First-principles data

Formula & Symmetry & Case & Theory & Remark & Result \\
\hline
TiP & P63/mmc & (11-20) surface, 5.2 Å film & LDA & doubtful: it includes the strain energy of another functional's geometry & γ_surf 2.12 J/m^2 \\
HfN₃TiZr(010) slab & Imm2, No. 44 & slab thickness = 4.4 Å & GGA-PBEsol & - & workfunction 2.74 eV \\
Hf₂NbS₂Te₄ & P3m1, No. 156 & antimony dopant on a sulfur site (next to 3 Hf), on 1 of 8 sublattice sites & LDA & doubtful: it includes the strain energy of another functional's geometry & energy of substitution 2.77 eV \\
MgSe₃Te₃Zn₅ & P3m1, No. 156 & - & GGA-PBEsol & - & a-axis length 4.158 Å; length of lattice vector c 20.72 Å \\